## ferroelectric orthorhombic hafnium dioxide, Y_Hf–Ti_Hf, charge 0, spin 1/2, about C1 symmetry, nucleus: Hf with 7 O at 2.08 to 2.20 Å, 2.13 Å from the atom with the most spin
hybrid DFT (HSE06) results
remark: hardly checked against measurements for such a metal; a lower, rearranged state exists; the electron may be partly the host's own; the isotropic part lacks core polarization
¹⁷⁷Hf principal hyperfine coupling constant (smallest in magnitude): -16.3 MHz
¹⁷⁷Hf principal hyperfine coupling constant (middle by magnitude): -16.4 MHz
largest-magnitude principal value of the ¹⁷⁷Hf hyperfine tensor: -18.0 MHz